{"formula": "amorphous InGaZnO4 (cooled at 3 K/ps)", "case": "O atom (neighbours Ga at 1.83 Å (which has 4 O), Zn at 1.89 Å (3 O), Zn at 1.97 Å (4 O); 2.54 Å from the defect) at an O vacancy holding one H (charge -1; as H on metal; the missing O was bonded to 1 Ga and 2 Zn; nearest metals Ga at 1.8 Å, Zn at 2.0 Å, Zn at 2.7 Å, Ga at 3.0 Å and Ga at 3.3 Å)", "xc": "r²SCAN", "remark": "not checked against measurements; a learned potential made the glass; metals trap two of the electrons, and in HSE06 such forms are almost never as stable as charge +1; includes a lasting rearrangement of the glass; without the cell's charged background, about 0.2 eV higher per unit of positive charge; with the core hole its sign may differ", "O 1s binding energy shift in the initial-state approximation, relative to the O mean in the pristine film [eV]": -0.38, "initial-state O 1s core-level binding energy shift relative to the same atom in the defect-free structure [eV]": -1.09}
{"formula": "In-Ga-Zn oxide (amorphous, 1:2:1 metal atomic ratio)", "case": "O atom (bonded to 1 In, 2 Ga and 1 Zn; 3.53 Å from the defect) at interstitial H (charge -1; as a hydroxyl; nearest metals Ga at 2.5 Å, Ga at 2.6 Å, Ga at 2.9 Å, Ga at 3.0 Å and Zn at 3.2 Å)", "xc": "r²SCAN", "remark": "not checked against measurements; a learned potential made the glass; metals trap two of the electrons, and in HSE06 such forms are almost never as stable as charge +1; without the cell's charged background, about 0.2 eV higher per unit of positive charge; with the core hole its sign may differ", "O 1s binding energy shift in the initial-state approximation, relative to the O mean in the pristine film [eV]": 0.20, "initial-state O 1s core-level binding energy shift relative to the same atom in the defect-free structure [eV]": 0.05}